Nb2OTe2 (C2/m) by r²SCAN+rVV10 (remark: the magnetic order is undecided) → net moment 0.01 μB/atom
Sc$_4$N (P2/m, monoclinic) by r2SCAN meta-GGA (remark: the magnetic order is undecided) → net moment 0.30 μB/atom
HfTiF7 (Amm2) by r²SCAN+U → net moment 0.00 μB/atom
Sr$_2$TiSiO$_6$ (P2$_1$2$_1$2$_1$, orthorhombic) by r2SCAN meta-GGA → net moment 0.00 μB/atom
NiHfTe$_4$ (P2/c, monoclinic) by r²SCAN+rVV10 → net moment 0.00 μB/atom
CrHfO$_5$ (Pnnm, orthorhombic) by r²SCAN+rVV10 → net moment 0.00 μB/atom
TaCrC (P4/mmm, tetragonal) by r2SCAN meta-GGA → net moment 0.00 μB/atom
Sb2Po2Se (R-3m) by rev-vdW-DF2 → net moment 0.00 μB/atom
YAuF₆ (P4/ncc) by r2SCAN meta-GGA → net moment 0.00 μB/atom
PdRu$_2$O$_4$ (Ima2, orthorhombic) by r2SCAN meta-GGA (remark: the magnetic order is undecided) → net moment 0.00 μB/atom
ScIn5S4 (P-3) by r²SCAN+rVV10 → net moment 0.00 μB/atom
IrMo$_3$Te$_5$ (C2/m, monoclinic) by r²SCAN+rVV10 (remark: the magnetic order is undecided) → net moment 0.03 μB/atom
CuZn$_2$O$_3$ (Cc, monoclinic) by r2SCAN meta-GGA (remark: the magnetic order is undecided) → net moment 0.17 μB/atom
ScPS4 (P-1) by r²SCAN+rVV10 → net moment 0.00 μB/atom
Au5Ge2As3 (I4/mmm) by r²SCAN+rVV10 → net moment 0.00 μB/atom
V$_3$O$_4$F$_2$ (Pmn2$_1$, orthorhombic) by r²SCAN+U → net moment 0.56 μB/atom